Formula  Space group  System  Functional  Remark  e²Qq/h (¹⁴N) [MHz]
wurtzite AlN  P63mc  Ca on Al's site next to Zn on Al's site, charge -1, spin 1/2, about Cs symmetry, nucleus: N with 4 Al at 1.86 to 1.91 Å, 2.79 Å from the atom with the most spin, mean of 2 alike  DD-PBE0 on HSE06 geometries  the sign means little, as η is near 1  -0.19